First-principles data

compound	system	theory	remark	result
a-InGaO (In:Ga = 1:1)	In atom (with a share of the trapped electrons; neighbours O at 2.10, 2.13, 2.15 and 2.18 Å; nearest metal In at 2.93 Å; 1.54 Å from the defect) at an O vacancy with one H 3.7 Å away (charge -1; as H on metal; the missing O was bonded to 1 In and 2 Ga; the metals nearest to the vacant site are In at 1.5 Å, In at 2.0 Å, In at 2.4 Å, In at 3.3 Å and Ga at 3.3 Å)	LAK ΔSCF on r²SCAN geometries	not checked against measurements; a learned potential made the glass; it may ionize in a larger cell; metals trap two of the electrons, and in HSE06 such forms are almost never as stable as charge +1; without the cell's charged background, about 0.2 eV higher per unit of positive charge	In 3d chemical shift in binding energy, referenced to the average of all In sites in the defect-free film -0.47 eV
a-InZnO (In:Zn = 1:2)	In atom (neighbours O at 2.14, 2.16, 2.20, 2.23 and 2.25 Å; H at 1.90 Å; nearest metal Zn at 3.00 Å; 1.9 Å from the defect) at an O vacancy holding one H (charge +1; as H on metal; the missing O was bonded to 2 In and 2 Zn; nearest metals Zn at 1.9 Å, In at 2.0 Å, Zn at 2.3 Å, In at 2.4 Å and Zn at 3.3 Å)	HSE06 ΔSCF on r²SCAN geometries	not checked against measurements; a learned potential made the glass; without the cell's charged background, about 0.2 eV higher per unit of positive charge	In 3d chemical shift in binding energy, referenced to the average of all In sites in the defect-free film -0.38 eV
amorphous multicomponent oxide with In, Ga and Zn cations in a mole ratio of 1:3:6	In atom (neighbours O at 2.11, 2.12, 2.21, 2.21, 2.27 and 2.32 Å; nearest metal Ga at 3.02 Å), defect-free quenched configuration #6	r²SCAN ΔSCF	not checked against measurements; a learned potential made the glass	In 3d chemical shift in binding energy, referenced to the average of all In sites in the defect-free film -0.25 eV
amorphous multicomponent oxide with In, Ga and Zn cations in a mole ratio of 2:1:3	In atom (neighbours O at 2.15, 2.18, 2.20 and 2.21 Å; H at 1.74 Å; nearest metal Zn at 3.00 Å; 1.74 Å from the defect) at an O vacancy holding two H (charge 0; as two H on metals; the missing O was bonded to 4 In; nearest metals In at 2.2 Å, In at 2.3 Å, In at 2.4 Å, In at 2.8 Å and Zn at 3.0 Å)	LAK ΔSCF on r²SCAN geometries	not checked against measurements; a learned potential made the glass	In 3d chemical shift in binding energy, referenced to the average of all In sites in the defect-free film -0.01 eV
amorphous multicomponent oxide with In, Ga and Zn cations in a mole ratio of 5:1:3	In atom (neighbours O at 2.07, 2.07, 2.10 and 2.15 Å; H at 1.81 Å; nearest metal Zn at 3.22 Å; 1.81 Å from the defect) at interstitial H (charge -1; as H on metal; nearest metals In at 1.8 Å, In at 1.9 Å, Zn at 2.7 Å, Zn at 3.4 Å and In at 3.4 Å)	HSE06 ΔSCF on r²SCAN geometries	not checked against measurements; a learned potential made the glass; usually not the lowest form at this charge; includes a lasting rearrangement of the glass; without the cell's charged background, about 0.2 eV higher per unit of positive charge	In 3d chemical shift in binding energy, referenced to the average of all In sites in the defect-free film -0.32 eV
amorphous multicomponent oxide with In, Ga and Zn cations in a mole ratio of 5:1:6	nearest metal to an H on metal at an O vacancy holding two H (charge 0)	r²SCAN ΔSCF	not checked against measurements; a learned potential made the glass; most sites include a lasting rearrangement of the glass	average In 3d binding energy shift for 4 sites occupied by In, with respect to the In average in the defect-free film 0.00 eV; minimum In 3d core-level binding-energy shift over 4 In sites (relative to the In mean in the defect-free film) -0.17 eV; In 3d chemical shift with respect to the average In 3d binding energy in the defect-free film, highest of 4 sites where that atom is indium 0.11 eV; 1σ scatter in ΔE_B(In 3d) over 4 sites where the atom is In 0.13 eV
amorphous multicomponent oxide with In, Ga and Zn cations in a mole ratio of 2:3:1	metal with a share of the trapped electrons at an O vacancy (charge 0)	HSE06 ΔSCF on r²SCAN geometries	not checked against measurements; a learned potential made the glass; some sites may ionize in a larger cell; some sites include a lasting rearrangement of the glass	site-averaged In 3d CLS in 5-fold oxygen coordination (5 sites, site BE minus mean In BE in the defect-free film) -0.47 eV
amorphous multicomponent oxide with In, Ga and Zn cations in a mole ratio of 4:1:1	In atom (neighbours O at 2.13, 2.14, 2.14, 2.23 and 2.27 Å; nearest metal Ga at 3.02 Å; 2.33 Å from the defect) at an O vacancy (charge +2; the missing O was bonded to 2 In and 1 Ga; nearest metals In at 2.3 Å, Ga at 2.6 Å, In at 2.8 Å, Zn at 3.0 Å and In at 3.8 Å)	r²SCAN ΔSCF	not checked against measurements; a learned potential made the glass; without the cell's charged background, about 0.2 eV higher per unit of positive charge	In 3d chemical shift in binding energy, referenced to the average of all In sites in the defect-free film 0.89 eV
a-InGaO (In:Ga = 1:2)	In atom (with a share of the trapped electrons; neighbours O at 2.10, 2.10 and 2.14 Å; nearest metal Ga at 2.54 Å; 4.96 Å from the defect) at interstitial H (charge -1; as a hydroxyl; nearest metals Ga at 2.4 Å, Ga at 2.4 Å, Ga at 2.5 Å, In at 2.6 Å and Ga at 3.1 Å)	LAK ΔSCF on r²SCAN geometries	not checked against measurements; a learned potential made the glass; metals trap two of the electrons, and in HSE06 such forms are almost never as stable as charge +1; includes a lasting rearrangement of the glass; without the cell's charged background, about 0.2 eV higher per unit of positive charge	In 3d chemical shift in binding energy, referenced to the average of all In sites in the defect-free film -0.39 eV
a-InZnO (In:Zn = 2:1)	In atom (with a share of the trapped electrons; neighbours O at 2.12, 2.13, 2.22 and 2.25 Å; nearest metal In at 2.85 Å; 1.96 Å from the defect) at an O vacancy (charge 0; the missing O was bonded to 3 In and 1 Zn; nearest metals In at 2.0 Å, In at 2.1 Å, In at 2.5 Å, Zn at 2.8 Å and In at 3.0 Å)	HSE06 ΔSCF on r²SCAN geometries	not checked against measurements; a learned potential made the glass; it may ionize in a larger cell	In 3d chemical shift in binding energy, referenced to the average of all In sites in the defect-free film -0.26 eV
amorphous HfO2 film on amorphous In2O3	In atom (bonded to 5 O at 2.08 to 2.19 Å; 2.7 Å from the defect's centre; 3.5 Å into the amorphous In2O3 from the interface) at interstitial H (charge +1; 2.1 Å into the amorphous In2O3 from the interface) in a stack	HSE06 ΔSCF	atoms' shifts narrowly missed their lab check; one small model of the interface	indium 3d binding energy minus its average over the interior of the amorphous In2O3 lacking the defect 0.35 eV
amorphous In-Ga-Zn oxide (In:Ga:Zn = 2:1:2)	In atom (neighbours O at 2.02, 2.13, 2.14, 2.16 and 2.42 Å; nearest metal Zn at 3.17 Å), defect-free, quenched sample 7	r²SCAN ΔSCF	not checked against measurements; a learned potential made the glass	In 3d chemical shift in binding energy, referenced to the average of all In sites in the defect-free film 0.17 eV